Crystal & Space group & Case & Functional & Remark & Result \\
\hline
Ba2PbSnO6 & P4/mmm & - & SevenNet-l3i5 (machine-learned potential) & - & mean atomic volume 16 Å³ per atom \\
α-quartz germanium oxide & - & (0001) plane strained biaxially by +1.2% & PBE & - & strain energy 0.884 meV/atom; average in-plane stress (tensile positive) 0.820 GPa \\
niobium monophosphide (NbP) & Fm$\bar{3}$m, cubic & - & PBEsol & doubtful & Fermi velocity averaged over the Fermi surface 6.139 10⁵ m/s \\
KScFe2O4 & P4/mmm & - & PET-OMat-S (machine-learned potential) & - & lowest optical phonon frequency at Γ (imaginary shown as negative) -145.5 cm-1 \\